Calculated properties

crystal & system & functional & remark & result \\
\hline
fluorinated w-ZnO(10-10), 11.9 F nm⁻² & O atom (bonded to H and C; donating an H bond to O) of intact adsorbed acetylacetone (enol), θ = 0.75 nm⁻² & r2SCAN ΔSCF on r2SCAN+rVV10 geometries & its lab check passed, but had no case like this; the surface is metastable, as it has a lower form; at best metastable, as a reacted form is lower; a bond of the surface opens & O 1s core-level binding energy (CLBE, from the surface's pre-adsorption vacuum level, aligned to one measured peak) 540.09 eV; O 1s core-level shift with respect to the substrate line 2.92 eV; ΔBE_initial(O 1s) vs. substrate peak 1.42 eV; final-state contribution to the O 1s core-level shift relative to the substrate peak 1.50 eV \\
amorphous HfO2 with 6.7 F per nm² & O atom (bonded to H and C, and to Hf of the surface; donating an H bond to O) of intact adsorbed acetylacetone (enol), coverage 0.84 per nm² & r2SCAN ΔSCF on r2SCAN+rVV10 geometries & its lab check passed, but had no case like this; one small patch, and a learned potential made the glass; the surface is metastable, as it has a lower form & O 1s core-level binding energy (CLBE, from the surface's pre-adsorption vacuum level, aligned to one measured peak) 539.91 eV; O 1s core-level shift with respect to the substrate line 4.28 eV; ΔBE_initial(O 1s) vs. substrate peak 3.05 eV; final-state contribution to the O 1s core-level shift relative to the substrate peak 1.23 eV \\
amorphous Al2O3 sandwiched between W(110) electrodes with 6.2 additional O atoms/nm² & added O atom (bonded to 1 Al at 1.82 Å and 3 W at 2.02 to 2.36 Å; 1.3 Å outside the electrode's outer plane) at interstitial O (1.3 Å outside the electrode's outer plane) in a stack & PBEsol ΔSCF on r2SCAN geometries & atoms' shifts narrowly missed their lab check; one small model of the interface; the stack has a lower, rebuilt form; the oxide's binding energies are probably too high & O 1s XPS peak position in binding energy (EF = 0, calibrated to one measured peak) 531.52 eV \\
β-Si3N4 (0001) facet functionalized with NH2 at 6.0/nm² and NH at 6.0/nm² & O atom (in a molecule with no bond to the surface; bonded to H and C; accepting an H bond from N, donating an H bond to N) of intact adsorbed EtCOOH, θ = 0.67 nm⁻² & PBEsol ΔSCF on r2SCAN+rVV10 geometries & its lab check passed, but had no case like this & O 1s core-level binding energy (CLBE, from the surface's pre-adsorption vacuum level, aligned to one measured peak) 536.68 eV \\
bixbyite-phase Y2O3 (111) surface after fluorination (3.1 × 10¹⁴ bridging F atoms/cm²) & O atom (in C2H3O2; bonded to C, and to 2 Y of the surface) of reacted acetic acid (split into C2H3O2 (on Y) and H (on O)), θ = 0.52 nm⁻² & r2SCAN ΔSCF on r2SCAN+rVV10 geometries & its lab check passed, but had no case like this; other products may be lower & O 1s core-level binding energy (CLBE, from the surface's pre-adsorption vacuum level, aligned to one measured peak) 536.64 eV; O 1s core-level shift with respect to the substrate line 2.67 eV; ΔBE_initial(O 1s) vs. substrate peak 1.55 eV; final-state contribution to the O 1s core-level shift relative to the substrate peak 1.12 eV \\
hydroxylated α-cristobalite SiO2(101) (single silanols, 4.9 OH/nm²) & surface O atom (bonded to Si, and to W of the adsorbate; 0.1 Å below the adsorbate-free surface's top heavy atom; one of 2 alike) beside the adsorbed product of the step O-H* + O-WF5* → (O)2WF4* + HF (earlier: WF6 binds at O-H and loses F as HF), θ = 0.61 nm⁻² & HSE06 ΔSCF on r2SCAN+rVV10 geometries & its lab check passed, but had no case like this; the product may have lower forms & O 1s core-level binding energy (CLBE, from the surface's pre-adsorption vacuum level, aligned to one measured peak) 538.36 eV; O 1s core-level shift with respect to the substrate line 0.41 eV \\
m-HfO2(010) between two Mo(110) contacts (5.6 extra O/nm²) & O atom (bonded to 2 Hf at 2.02 to 2.06 Å and 1 Mg at 2.06 Å; bonded to the added Mg; 4.5 Å into the monoclinic HfO2(010) from the electrode's outer plane) at Mg on Hf's site (3.2 Å into the monoclinic HfO2(010) from the electrode's outer plane) in a stack & PBEsol ΔSCF on r2SCAN geometries & atoms' shifts narrowly missed their lab check; one small model of the interface; the oxide's binding energies are probably too high & O 1s XPS peak position in binding energy (EF = 0, calibrated to one measured peak) 530.43 eV \\
amorphous InGaZnO4 with 6.9 OH groups/nm² & surface O atom (bonded to H and In, and to Sn of the adsorbate; donating an H bond to O; 0.2 Å above the adsorbate-free surface's top heavy atom) beside the adsorbed product of the step O-Sn(OMe)3* + H2O → O-Sn(OH)(OMe)2* + MeOH (earlier: Sn(OMe)4 monomer binds at O-H and loses OMe as MeOH), θ = 0.86 nm⁻² & r2SCAN ΔSCF on r2SCAN+rVV10 geometries & its lab check passed, but had no case like this; one small patch, and a learned potential made the glass; the surface is metastable, as it has a lower form; the product may have lower forms & O 1s core-level binding energy (CLBE, from the surface's pre-adsorption vacuum level, aligned to one measured peak) 536.09 eV; O 1s core-level shift with respect to the substrate line 1.55 eV; ΔBE_initial(O 1s) vs. substrate peak 0.66 eV; final-state contribution to the O 1s core-level shift relative to the substrate peak 0.89 eV \\